When the (110) facet of alpha-BMo (t_film = 5.5 Å) is calculated with DFT (LDA), the surface energy γ is 3.41 J/m².
When the (11-20) facet of As2GaIn (P3m1, #156) (t_film = 8.3 Å) is calculated with DFT-PBE (remark: doubtful: it includes the strain energy of another functional's geometry), the surface energy γ is 0.38 J/m².